Computed values

crystal, space group, case, theory, remark, result
amorphous InGaZnO4, -, "In atom (neighbours O at 2.05, 2.11, 2.22, 2.25, 2.27 and 2.61 Å; nearest metal Zn at 3.04 Å; 2.66 Å from the defect) at interstitial H (charge +1; as a hydroxyl; nearest metals Ga at 2.4 Å, In at 2.5 Å, In at 2.7 Å, In at 2.9 Å and In at 3.0 Å)", r2SCAN ΔSCF, "not checked against measurements; a learned potential made the glass; without the cell's charged background, about 0.2 eV higher per unit of positive charge", core-electron binding energy shift ΔCEBE of In 3d from the In mean in the defect-free film 0.25 eV
"amorphous multicomponent oxide with In, Ga and Zn cations in a mole ratio of 5:1:3", -, "In atom (neighbours O at 2.14, 2.20, 2.21, 2.29 and 2.34 Å; H at 1.81 Å; nearest metal Zn at 2.96 Å; 1.81 Å from the defect) at interstitial H (charge -1; as H on metal; nearest metals In at 1.8 Å, In at 2.3 Å, In at 2.4 Å, Zn at 2.7 Å and In at 3.4 Å)", HSE06 ΔSCF on r2SCAN geometries, "not checked against measurements; a learned potential made the glass; usually not the lowest form at this charge; includes a lasting rearrangement of the glass; without the cell's charged background, about 0.2 eV higher per unit of positive charge", core-electron binding energy shift ΔCEBE of In 3d from the In mean in the defect-free film -0.09 eV
"amorphous multicomponent oxide with In, Ga and Zn cations in a mole ratio of 3:1:1", -, "In atom (neighbours O at 2.03, 2.15, 2.16, 2.16, 2.38 and 2.55 Å; nearest metal Zn at 3.00 Å; 2.77 Å from the defect) at interstitial H (charge +1; as a hydroxyl; nearest metals In at 2.6 Å, In at 2.6 Å, In at 2.8 Å, In at 2.9 Å and In at 3.1 Å)", HSE06 ΔSCF on r2SCAN geometries, "not checked against measurements; a learned potential made the glass; without the cell's charged background, about 0.2 eV higher per unit of positive charge", core-electron binding energy shift ΔCEBE of In 3d from the In mean in the defect-free film 0.07 eV
zinc-blende InP, F-43m, "Cl on P's site, charge +2, atom: In with 3 P at 2.51 Å and 1 Cl at 2.87 Å, 2.9 Å from the defect", r2SCAN ΔSCF, "such values missed their lab check, which had only other elements; one k-point can split like atoms by about 0.3 eV", "ΔBE(In 3d) vs. defect-free bulk 1.03 eV; In 3d BE shift due to initial-state effects, relative to the perfect lattice 0.97 eV; screening contribution to the In 3d binding-energy shift with respect to the pristine crystal 0.06 eV"
In2O3 in the amorphous phase, -, "In atom (neighbours O at 2.05, 2.15, 2.15, 2.16 and 2.33 Å; nearest metal In at 3.16 Å; 2.83 Å from the defect) at an O vacancy (charge +2; the missing O was bonded to 3 In; nearest metals In at 2.5 Å, In at 2.7 Å, In at 2.8 Å, In at 2.9 Å and In at 3.6 Å)", LAK ΔSCF on r2SCAN geometries, "not checked against measurements; a learned potential made the glass; without the cell's charged background, about 0.2 eV higher per unit of positive charge", core-electron binding energy shift ΔCEBE of In 3d from the In mean in the defect-free film 0.42 eV
amorphous In-Ga-Zn oxide (In:Ga:Zn = 1:1:2), -, nearest metal to an H on metal at an O vacancy holding two H (charge 0), LAK ΔSCF on r2SCAN geometries, not checked against measurements; a learned potential made the glass; some sites include a lasting rearrangement of the glass, "In 3d core-level shift (CLS) averaged over 5 In sites and referenced to the mean In binding energy in the defect-free film 0.27 eV; lowest In 3d chemical shift from the mean indium binding energy in the defect-free film (5 sites where the atom is indium) 0.13 eV; highest indium 3d binding-energy shift among the 5 sites occupied by indium, with that element's mean in the defect-free film taken as zero 0.54 eV; In 3d binding energy shift scatter (1σ, 5 sites where the selected atom is In) 0.17 eV; Zn 2p core-level shift (CLS) averaged over 4 Zn sites and referenced to the mean Zn binding energy in the defect-free film -0.02 eV; lowest Zn 2p chemical shift from the mean zinc binding energy in the defect-free film (4 sites where the atom is zinc) -0.67 eV"
amorphous indium gallium oxide with an atomic In:Ga ratio of 3:1, -, "In atom (with a share of the trapped electrons; neighbours O at 2.11, 2.20, 2.24 and 2.31 Å; nearest metal In at 2.71 Å; 4.65 Å from the defect) at an O vacancy holding one H (charge -1; as H on metal; the missing O was bonded to 2 In and 2 Ga; nearest metals Ga at 2.0 Å, In at 2.2 Å, In at 2.4 Å, Ga at 2.5 Å and Ga at 3.3 Å)", HSE06 ΔSCF on r2SCAN geometries, "not checked against measurements; a learned potential made the glass; it may ionize in a larger cell; metals trap two of the electrons, and in HSE06 such forms are almost never as stable as charge +1; includes a lasting rearrangement of the glass; without the cell's charged background, about 0.2 eV higher per unit of positive charge", core-electron binding energy shift ΔCEBE of In 3d from the In mean in the defect-free film -0.89 eV
amorphous indium gallium oxide with an atomic In:Ga ratio of 1:2, -, metal with a share of the trapped electrons at an O vacancy holding one H (charge -1; with two electrons trapped on metals), HSE06 ΔSCF on r2SCAN geometries, "not checked against measurements; a learned potential made the glass; without the cell's charged background, about 0.2 eV higher per unit of positive charge; some sites may ionize in a larger cell; most sites are probably less stable than at charge +1", "In 3d core-level shift (CLS) averaged over 8 In sites and referenced to the mean In binding energy in the defect-free film -0.51 eV; lowest In 3d chemical shift from the mean indium binding energy in the defect-free film (8 sites where the atom is indium) -1.10 eV; highest indium 3d binding-energy shift among the 8 sites occupied by indium, with that element's mean in the defect-free film taken as zero 0.05 eV"
amorphous In-Ga oxide (In:Ga = 1:1), -, "In atom (neighbours O at 2.05, 2.14, 2.16, 2.19, 2.22 and 2.24 Å; nearest metal Ga at 2.91 Å; 3.42 Å from the defect) at an O vacancy (charge +2; the missing O was bonded to 1 In and 2 Ga; nearest metals Ga at 1.8 Å, In at 2.3 Å, Ga at 2.7 Å, Ga at 2.8 Å and In at 3.2 Å)", LAK ΔSCF on r2SCAN geometries, "not checked against measurements; a learned potential made the glass; includes a lasting rearrangement of the glass; without the cell's charged background, about 0.2 eV higher per unit of positive charge", core-electron binding energy shift ΔCEBE of In 3d from the In mean in the defect-free film -0.66 eV
"amorphous multicomponent oxide with In, Ga and Zn cations in a mole ratio of 1:4:1", -, "In atom (neighbours O at 2.01, 2.11, 2.11, 2.14 and 2.24 Å; nearest metal Zn at 3.17 Å; 2.41 Å from the defect) at interstitial H (charge +1; as a hydroxyl; nearest metals In at 2.4 Å, Ga at 2.5 Å, Ga at 2.6 Å, Ga at 2.8 Å and Ga at 3.0 Å)", LAK ΔSCF on r2SCAN geometries, "not checked against measurements; a learned potential made the glass; without the cell's charged background, about 0.2 eV higher per unit of positive charge", core-electron binding energy shift ΔCEBE of In 3d from the In mean in the defect-free film 0.26 eV
"amorphous multicomponent oxide with In, Ga and Zn cations in a mole ratio of 2:1:1", -, "In atom (neighbours O at 2.08, 2.12, 2.18, 2.30, 2.31 and 2.36 Å; nearest metal Ga at 3.01 Å; 2.6 Å from the defect) at interstitial H (charge +1; as a hydroxyl; nearest metals In at 2.6 Å, In at 2.8 Å, Ga at 2.8 Å, In at 2.9 Å and Ga at 3.1 Å)", LAK ΔSCF on r2SCAN geometries, "not checked against measurements; a learned potential made the glass; without the cell's charged background, about 0.2 eV higher per unit of positive charge", core-electron binding energy shift ΔCEBE of In 3d from the In mean in the defect-free film 0.67 eV
amorphous In-Ga-Zn oxide (In:Ga:Zn = 1:3:2), -, "In atom (neighbours O at 2.18, 2.24 and 2.29 Å; H at 1.86 Å; nearest metal Zn at 2.68 Å; 1.86 Å from the defect) at an O vacancy holding one H (charge -1; as H on metal; the missing O was bonded to 2 In, 1 Ga and 1 Zn; nearest metals In at 2.0 Å, In at 2.2 Å, Ga at 2.2 Å, Zn at 2.3 Å and Ga at 3.5 Å)", r2SCAN ΔSCF, "not checked against measurements; a learned potential made the glass; metals trap two of the electrons, and in HSE06 such forms are almost never as stable as charge +1; without the cell's charged background, about 0.2 eV higher per unit of positive charge", core-electron binding energy shift ΔCEBE of In 3d from the In mean in the defect-free film 0.16 eV
"amorphous multicomponent oxide with In, Ga and Zn cations in a mole ratio of 3:1:2", -, "In atom (neighbours O at 2.08, 2.16, 2.16 and 2.29 Å; H at 1.79 Å; nearest metal In at 2.99 Å; 1.79 Å from the defect) at interstitial H (charge -1; as H on metal; nearest metals In at 1.8 Å, In at 2.1 Å, Zn at 2.6 Å, Ga at 3.1 Å and In at 3.2 Å)", r2SCAN ΔSCF, "not checked against measurements; a learned potential made the glass; usually not the lowest form at this charge; without the cell's charged background, about 0.2 eV higher per unit of positive charge", core-electron binding energy shift ΔCEBE of In 3d from the In mean in the defect-free film 0.07 eV
"amorphous multicomponent oxide with In, Ga and Zn cations in a mole ratio of 5:1:6", -, "In atom (with a share of the trapped electrons; neighbours O at 2.12, 2.12 and 2.20 Å; nearest metal In at 2.79 Å; 2.3 Å from the defect) at an O vacancy holding one H (charge -1; as H on metal; the missing O was bonded to 2 In and 2 Zn; nearest metals Zn at 2.0 Å, Zn at 2.1 Å, In at 2.1 Å, In at 2.3 Å and In at 3.7 Å)", LAK ΔSCF on r2SCAN geometries, "not checked against measurements; a learned potential made the glass; metals trap two of the electrons, and in HSE06 such forms are almost never as stable as charge +1; includes a lasting rearrangement of the glass; without the cell's charged background, about 0.2 eV higher per unit of positive charge", core-electron binding energy shift ΔCEBE of In 3d from the In mean in the defect-free film -0.07 eV
amorphous indium gallium oxide with an atomic In:Ga ratio of 2:1, -, "In atom (neighbours O at 2.07, 2.08, 2.19, 2.20 and 2.24 Å; nearest metal Ga at 3.28 Å; 2.59 Å from the defect) at an O vacancy (charge +2; the missing O was bonded to 2 In and 1 Ga; nearest metals Ga at 1.8 Å, In at 2.5 Å, In at 2.6 Å, In at 2.9 Å and In at 3.4 Å)", r2SCAN ΔSCF, "not checked against measurements; a learned potential made the glass; includes a lasting rearrangement of the glass; without the cell's charged background, about 0.2 eV higher per unit of positive charge", core-electron binding energy shift ΔCEBE of In 3d from the In mean in the defect-free film 0.47 eV
amorphous indium zinc oxide with an atomic In:Zn ratio of 1:1, -, "In atom (neighbours O at 2.08, 2.09, 2.11, 2.13 and 2.16 Å; nearest metal Zn at 3.12 Å; 2.65 Å from the defect) at interstitial H (charge +1; as a hydroxyl; nearest metals Zn at 2.4 Å, In at 2.5 Å, Zn at 2.6 Å, In at 2.7 Å and Zn at 2.7 Å)", HSE06 ΔSCF on r2SCAN geometries, "not checked against measurements; a learned potential made the glass; includes a lasting rearrangement of the glass; without the cell's charged background, about 0.2 eV higher per unit of positive charge", core-electron binding energy shift ΔCEBE of In 3d from the In mean in the defect-free film 0.19 eV
a-Al2O3/a-InGaZnO4 stack, -, In atom (bonded to 4 O at 2.06 to 2.12 Å; 2.5 Å from the defect's centre; 0.4 Å into the amorphous Al2O3 from the interface) at an O vacancy (charge +2; 2.0 Å into the amorphous Al2O3 from the interface) in a stack, HSE06 ΔSCF, atoms' shifts narrowly missed their lab check; one small model of the interface; includes a wider rearrangement of the stack; the band offset between the layers probably has the wrong sign; not converged with the cell's size, ΔBE(In 3d) vs. the interior mean of defect-free amorphous InGaZnO4 0.69 eV
"amorphous multicomponent oxide with In, Ga and Zn cations in a mole ratio of 1:2:1", -, "In atom (with a share of the trapped electrons; neighbours O at 2.15, 2.15 and 2.15 Å; nearest metal Ga at 2.67 Å; 2.5 Å from the defect) at interstitial H (charge -1; as a hydroxyl; nearest metals Ga at 2.4 Å, In at 2.5 Å, Ga at 3.0 Å, In at 3.3 Å and Ga at 3.3 Å)", HSE06 ΔSCF on r2SCAN geometries, "not checked against measurements; a learned potential made the glass; metals trap two of the electrons, and in HSE06 such forms are almost never as stable as charge +1; includes a lasting rearrangement of the glass; without the cell's charged background, about 0.2 eV higher per unit of positive charge", core-electron binding energy shift ΔCEBE of In 3d from the In mean in the defect-free film -0.08 eV
amorphous In-Ga-Zn oxide (In:Ga:Zn = 2:2:1), -, "In atom (with a share of the trapped electrons; neighbours O at 2.11, 2.16 and 2.34 Å; nearest metal Ga at 2.65 Å; 2.75 Å from the defect) at interstitial H (charge -1; as a hydroxyl; nearest metals Ga at 2.3 Å, In at 2.5 Å, In at 2.7 Å, In at 2.9 Å and Zn at 3.2 Å)", r2SCAN ΔSCF, "not checked against measurements; a learned potential made the glass; metals trap two of the electrons, and in HSE06 such forms are almost never as stable as charge +1; without the cell's charged background, about 0.2 eV higher per unit of positive charge", core-electron binding energy shift ΔCEBE of In 3d from the In mean in the defect-free film 0.04 eV
"amorphous multicomponent oxide with In, Ga and Zn cations in a mole ratio of 3:2:1", -, "In atom (with a share of the trapped electrons; neighbours O at 2.13, 2.21 and 2.46 Å; nearest metal Ga at 2.89 Å; 3.28 Å from the defect) at interstitial H (charge -1; as a hydroxyl; nearest metals Ga at 2.4 Å, Zn at 2.6 Å, In at 2.7 Å, Ga at 2.8 Å and In at 2.9 Å)", LAK ΔSCF on r2SCAN geometries, "not checked against measurements; a learned potential made the glass; it may ionize in a larger cell; metals trap two of the electrons, and in HSE06 such forms are almost never as stable as charge +1; without the cell's charged background, about 0.2 eV higher per unit of positive charge", core-electron binding energy shift ΔCEBE of In 3d from the In mean in the defect-free film -0.35 eV
amorphous indium gallium oxide with an atomic In:Ga ratio of 1:5, -, "random atom, no defects introduced", r2SCAN ΔSCF, not checked against measurements; a learned potential made the glass, "In 3d core-level binding energy shift relative to the In average in the defect-free film (maximum over 4 sites) 0.38 eV; 1-standard-deviation spread of the In 3d XPS chemical shift over 4 sites 0.34 eV; mean shift in O 1s core-electron binding energy (ΔCEBE) across 16 sites, measured from the oxygen average in the defect-free film -0.08 eV; O 1s core-level shift (CLS) from the mean O 1s BE of the defect-free film, minimum across 16 sites -0.88 eV; O 1s core-level binding energy shift relative to the O average in the defect-free film (maximum over 16 sites) 0.76 eV; 1-standard-deviation spread of the O 1s XPS chemical shift over 16 sites 0.40 eV"
"amorphous multicomponent oxide with In, Ga and Zn cations in a mole ratio of 10:1:1", -, "In atom (with a share of the trapped electrons; neighbours O at 2.05, 2.15 and 2.28 Å; nearest metal In at 2.88 Å; 1.3 Å from the defect) at an O vacancy (charge 0; the missing O was bonded to 3 In; nearest metals In at 1.3 Å, In at 1.9 Å, In at 2.5 Å, In at 3.6 Å and In at 3.6 Å)", HSE06 ΔSCF on r2SCAN geometries, not checked against measurements; a learned potential made the glass; includes a lasting rearrangement of the glass, core-electron binding energy shift ΔCEBE of In 3d from the In mean in the defect-free film -0.18 eV
"amorphous multicomponent oxide with In, Ga and Zn cations in a mole ratio of 4:1:1", -, "In atom (with a share of the trapped electrons; neighbours O at 2.07, 2.21, 2.21, 2.38 and 2.42 Å; nearest metal Ga at 2.86 Å; 1.81 Å from the defect) at an O vacancy holding one H (charge -1; as H on metal; the missing O was bonded to 4 In; nearest metals Ga at 1.7 Å, In at 1.7 Å, In at 1.8 Å, In at 3.2 Å and Zn at 3.6 Å)", LAK ΔSCF on r2SCAN geometries, "not checked against measurements; a learned potential made the glass; it may ionize in a larger cell; metals trap two of the electrons, and in HSE06 such forms are almost never as stable as charge +1; without the cell's charged background, about 0.2 eV higher per unit of positive charge", core-electron binding energy shift ΔCEBE of In 3d from the In mean in the defect-free film -0.14 eV
amorphous HfO2 on amorphous In3GaZn2O8, -, In atom (bonded to 5 O at 2.08 to 2.20 Å; 2.2 Å from the defect's centre; 2.4 Å into the amorphous In3GaZn2O8 from the interface) at an O vacancy (charge 0; 1.6 Å into the amorphous In3GaZn2O8 from the interface) in a stack, PBEsol ΔSCF on HSE06 geometries, atoms' shifts narrowly missed their lab check; one small model of the interface, "ΔBE(In 3d) vs. the interior mean of defect-free amorphous In3GaZn2O8 -0.20 eV; In 3d binding energy shift due to initial-state effects, relative to the line averaged over the interior of the amorphous In3GaZn2O8 before the defect is introduced 0.25 eV; final-state contribution to the In 3d core-level shift relative to the mean line inside defect-free amorphous In3GaZn2O8 -0.45 eV"
amorphous indium zinc oxide with an atomic In:Zn ratio of 1:2, -, metal with a share of the trapped electrons at an O vacancy holding one H (charge -1; with two electrons trapped on metals), r2SCAN ΔSCF, "not checked against measurements; a learned potential made the glass; without the cell's charged background, about 0.2 eV higher per unit of positive charge; most sites may ionize in a larger cell; most sites are probably less stable than at charge +1", "In 3d core-level shift (CLS) averaged over 7 In sites and referenced to the mean In binding energy in the defect-free film -0.39 eV; lowest In 3d chemical shift from the mean indium binding energy in the defect-free film (7 sites where the atom is indium) -0.66 eV; highest indium 3d binding-energy shift among the 7 sites occupied by indium, with that element's mean in the defect-free film taken as zero -0.02 eV"
amorphous SiO2 on amorphous InGaZnO4, -, In atom (bonded to 4 O at 2.00 to 2.12 Å; 1.9 Å into the amorphous InGaZnO4 from the interface) in a stack, HSE06 ΔSCF, atoms' shifts narrowly missed their lab check; one small model of the interface, In 3d XPS peak shift towards higher binding energy from the average position inside the amorphous InGaZnO4 0.52 eV
Al2O3 on InAs(001) (In-term.), -, In atom (bonded to 2 O at 2.05 to 2.10 Å and 2 As at 2.61 to 2.62 Å; 0.7 Å into the InAs from the interface) in a stack, HSE06 ΔSCF, atoms' shifts narrowly missed their lab check; one small model of the interface, In 3d XPS peak shift toward higher binding energy from the average position inside the InAs 0.11 eV
"amorphous multicomponent oxide with In, Ga and Zn cations in a mole ratio of 4:2:3", -, "In atom (neighbours O at 2.15, 2.16, 2.16, 2.28 and 2.35 Å; H at 1.93 Å; nearest metal Ga at 3.14 Å; 1.93 Å from the defect) at an O vacancy holding two H (charge +2; as one H on metal and a hydroxyl; the missing O was bonded to 4 In; nearest metals In at 2.1 Å, In at 2.3 Å, In at 2.6 Å, In at 2.6 Å and In at 3.3 Å)", HSE06 ΔSCF on r2SCAN geometries, "not checked against measurements; a learned potential made the glass; without the cell's charged background, about 0.2 eV higher per unit of positive charge", core-electron binding energy shift ΔCEBE of In 3d from the In mean in the defect-free film 0.21 eV
amorphous Al2O3 on cubic bixbyite In2O3(001), -, In atom (bonded to 5 O at 2.06 to 2.38 Å; 2.5 Å from the defect's centre; 0.9 Å into the bixbyite In2O3 from the interface) at an O vacancy (charge +2; 1.2 Å into the amorphous Al2O3 from the interface) in a stack, HSE06 ΔSCF, atoms' shifts narrowly missed their lab check; one small model of the interface, core-level In 3d binding-energy shift (relative to the mean line inside the bixbyite In2O3 without the defect) 1.20 eV
amorphous In-Ga-Zn oxide (In:Ga:Zn = 2:1:2), -, "In atom (neighbours O at 2.09, 2.17, 2.18, 2.21, 2.34 and 2.54 Å; nearest metal Zn at 3.07 Å; 3.59 Å from the defect) at an O vacancy (charge +2; the missing O was bonded to 2 In and 2 Zn; nearest metals In at 2.4 Å, Zn at 2.7 Å, In at 2.8 Å, Zn at 3.2 Å and In at 3.6 Å)", r2SCAN ΔSCF, "not checked against measurements; a learned potential made the glass; includes a lasting rearrangement of the glass; without the cell's charged background, about 0.2 eV higher per unit of positive charge", core-electron binding energy shift ΔCEBE of In 3d from the In mean in the defect-free film 0.34 eV